Computed values

1. Ga₂AlP₂Sb (space group I4̄m2): TM formation energy per atom -0.27 eV per atom
2. WCu₂In (space group P4/mmm): HSE06 lowest q = 0 optical phonon frequency ν_opt (minus sign if imaginary) 92.24 cm-1
3. CuCrSe₂ (space group R3m), 15 GPa: r2SCAN volume change -12.60 %
4. KHBr₂ (space group R3̄m): rSCAN me* 0.44 m₀
5. IrPS (space group Pmn21): PBEsol (remark: without LO-TO splitting) highest Γ-point phonon frequency 504 cm-1
6. In₂Al₃P₃As₂ (space group R3m): PBEsol formation energy per atom -0.36 eV per atom
7. GdOBr (space group P4/nmm): r2SCAN formation energy per atom -2.30 eV per atom
8. GaIn₄As₃P₂ (space group R3m): optB88-vdW (remark: doubtful: it includes the strain energy of another functional's geometry) formation energy per atom -0.20 eV per atom
9. TiRhAg₂ (space group I4/mmm), 4.5 GPa: PBEsol lowest q = 0 optical phonon frequency ν_opt (minus sign if imaginary) 99.68 cm-1
10. Ga₃Al₂P₂Bi₃ (space group R3m): HSE06 average DOS within approximately ±0.2 eV of the Fermi level 0.036 states/eV per atom
11. Hf₂WIn (space group P4/mmm): PET-OMat-S (machine-learned potential) average volume per atom 20.3 Å^3/atom
12. Cu₃Co (space group R3̄m): EAM (force field) elastic modulus C11 219.1 GPa, elastic modulus C12 107.8 GPa, elastic modulus C13 76.43 GPa, elastic modulus C33 251.3 GPa, elastic modulus C44 23.92 GPa